DFT results

WGe2 (I4/mmm) (at 4.5 GPa) was studied in RPBE, where its softest optical mode frequency at q = 0 (negative if unstable) equals 170.1 cm-1.
Within MACE-MPA-0 (machine-learned potential), InSnTe$_{2}$ (#123) ((001) biaxial strain, ε = +0.5%) is found to have a softest optical mode frequency at q = 0 (negative if unstable) of 20.80 cm-1.
Within MACE-MPA-0 (machine-learned potential), InLiS (#123) is found to have a softest optical mode frequency at q = 0 (negative if unstable) of -63.92 cm-1.
NiCuAl$_{2}$ (#123) ((001) biaxial strain, ε = +2%) was studied in DFT (PBE), where its softest optical mode frequency at q = 0 (negative if unstable) equals 141.3 cm-1.
Within MACE-MPA-0 (machine-learned potential), CsScHf$_{2}$O$_{6}$ (#123) is found to have a softest optical mode frequency at q = 0 (negative if unstable) of -305.7 cm-1.
LiTl$_{2}$InF$_{6}$ (#225) (+2% axial strain along [001] at fixed cross-section) was studied in DFT (PBE), where its softest optical mode frequency at q = 0 (negative if unstable) equals 39.69 cm-1, its ε$_{∞}$ (isotropic average) equals 3.032, its direction-averaged n(0) equals 1.741 and its double refraction (n$_{e}$ − n$_{o}$) equals 0.000.
Within DFT (PBEsol), tetragonal ZrO$_{2}$ (uniaxially strained by -2.4% along [001]) is found to have a softest optical mode frequency at q = 0 (negative if unstable) of 140.2 cm-1.
VS$_{2}$ (#164) was studied in rVV10, where its softest optical mode frequency at q = 0 (negative if unstable) equals 211.0 cm-1.
Within optB88-vdW, SnGe$_{3}$S$_{4}$ (#6) is found to have a softest optical mode frequency at q = 0 (negative if unstable) of 32.65 cm-1.
Within Stillinger-Weber (force field), Cd$_{3}$ZnSe$_{4}$ (#6) (at a pressure of 4 GPa) is found to have a softest optical mode frequency at q = 0 (negative if unstable) of 73.17 cm-1.
alpha-Ti (P63/mmc) (+3.6% shear strain between [0001] and [1-100]) was studied in revPBE, where its softest optical mode frequency at q = 0 (negative if unstable) equals 130.6 cm-1.
Within DFT (PBEsol), 2H-ZnS is found to have a softest optical mode frequency at q = 0 (negative if unstable) of 69.09 cm-1 and an ε$_{∞}$ (isotropic average) of 5.991. Experimentally, ZnS (phase not stated) has an electronic permittivity of 5.14 (298 K).
Within PET-OMat-S (machine-learned potential), La$_{3}$MnAl$_{2}$O$_{9}$ (#123) is found to have a softest optical mode frequency at q = 0 (negative if unstable) of 61.41 cm-1.
fluorite-type CoSi$_{2}$ was studied in r2SCAN meta-GGA, where its softest optical mode frequency at q = 0 (negative if unstable) equals 339.3 cm-1.
Within r2SCAN meta-GGA, LiCuS (#194) (+3% equibiaxial strain in (0001), other strain components zero) is found to have a softest optical mode frequency at q = 0 (negative if unstable) of 51.51 cm-1.
calcite-type MgCO$_{3}$ was studied in MACE-MPA-0 (machine-learned potential), where its softest optical mode frequency at q = 0 (negative if unstable) equals 190.3 cm-1.
Ba2BiNbO6 (Fm-3m) was studied in MACE-MPA-0 (machine-learned potential), where its softest optical mode frequency at q = 0 (negative if unstable) equals -132.8 cm-1.
Within PET-OMat-S (machine-learned potential), In$_{3}$CuSn (#8) is found to have a softest optical mode frequency at q = 0 (negative if unstable) of 11.35 cm-1.
Within DFT (PBEsol), In2GaAlO6 (R3) is found to have a softest optical mode frequency at q = 0 (negative if unstable) of 140.3 cm-1, an ε$_{∞}$ (isotropic average) of 4.440, a direction-averaged n(0) of 2.107 and a double refraction (n$_{e}$ − n$_{o}$) of -0.062.
Rb$_{4}$SeS$_{4}$ (#215) was studied in DFT (PBE), where its softest optical mode frequency at q = 0 (negative if unstable) equals 31.66 cm-1 and its ε$_{∞}$ (isotropic average) equals 4.122.
Within SevenNet-l3i5 (machine-learned potential), Zr$_{2}$TiSiO$_{8}$ (#65) is found to have a softest optical mode frequency at q = 0 (negative if unstable) of -48.31 cm-1.
IrCo3GeSi3 (R3) (at 3 GPa) was studied in DFT (PBEsol), where its softest optical mode frequency at q = 0 (negative if unstable) equals 144.9 cm-1.
NbSiC2 (P63mc) (at 20 GPa) was studied in DFT (PBEsol), where its softest optical mode frequency at q = 0 (negative if unstable) equals 78.24 cm-1.
Within DFT-LDA, TaNbN2 (Imm2) is found to have a softest optical mode frequency at q = 0 (negative if unstable) of 198.7 cm-1.
Within DFT (PBEsol), CeAl$_{4}$ (#139) is found to have a softest optical mode frequency at q = 0 (negative if unstable) of 113.5 cm-1.
Within SevenNet-0 (machine-learned potential), HfNbCo2Si2 (Pmc21) is found to have a softest optical mode frequency at q = 0 (negative if unstable) of 89.89 cm-1.
Pb$_{3}$ZrSn$_{2}$O$_{9}$ (#25) was studied in SevenNet-l3i5 (machine-learned potential), where its softest optical mode frequency at q = 0 (negative if unstable) equals -57.96 cm-1.
NiAg3 (P4/mmm) (-0.5% uniaxial strain along [110]) was studied in MACE-MPA-0 (machine-learned potential), where its softest optical mode frequency at q = 0 (negative if unstable) equals 77.61 cm-1.
Ca$_{3}$NF$_{3}$ (#221) was studied in DFT (PBEsol), where its softest optical mode frequency at q = 0 (negative if unstable) equals 140.6 cm-1.
Within revPBE+D3(BJ), 1T-SnSe$_{2}$ (#164) (uniaxially strained by +3% along [1$\bar{1}$00]) is found to have a softest optical mode frequency at q = 0 (negative if unstable) of 136.6 cm-1.
CdHgTe$_{2}$ (#156) (uniaxially strained by -1% along [11$\bar{2}$0]) was studied in DFT (PBEsol), where its softest optical mode frequency at q = 0 (negative if unstable) equals 22.57 cm-1.
alpha-cristobalite SiO2 (P41212) (+2% uniaxial strain along [001], other dimensions held) was studied in DFT (PBEsol), where its softest optical mode frequency at q = 0 (negative if unstable) equals 11.85 cm-1.